Computed values

YAsS2 (Cm) was studied in DFT-PBEsol, where its transverse acoustic velocity vT in polycrystalline form equals 2.067 km s⁻¹ and its Debye temperature (elastic) equals 232.0 K.

Within DFT (LDA), SnKH (Ama2, #40) is found to have a transverse acoustic velocity vT in polycrystalline form of 1.724 km s⁻¹ and a Debye temperature (elastic) of 195.3 K.

Within DFT-PBEsol, In3AlCd2O8 (R-3m, #166) is found to have a transverse acoustic velocity vT in polycrystalline form of 2.795 km s⁻¹ and a Debye temperature (elastic) of 397.8 K.

Within PET-OMAD-S (machine-learned potential), BiAl2Ti8Sb (P-1, #2) is found to have a transverse acoustic velocity vT in polycrystalline form of 3.240 km s⁻¹ and a Debye temperature (elastic) of 414.8 K.

Within DFT-PBEsol, WCoCuAl (P4mm) is found to have a transverse acoustic velocity vT in polycrystalline form of 2.893 km s⁻¹ and a Debye temperature (elastic) of 414.7 K.

Sn4PtPd3 (Pm, #6) was studied in MACE-MPA-0 (machine-learned potential), where its transverse acoustic velocity vT in polycrystalline form equals 1.712 km s⁻¹ and its Debye temperature (elastic) equals 210.7 K.

Within DFT-r2SCAN, Ra2SrSeS2 (C2/c) is found to have a transverse acoustic velocity vT in polycrystalline form of 2.109 km s⁻¹ and a Debye temperature (elastic) of 213.9 K.

Pb2Ga2O5 (Ima2) was studied in DFT-PBEsol, where its transverse acoustic velocity vT in polycrystalline form equals 2.205 km s⁻¹ and its Debye temperature (elastic) equals 309.2 K.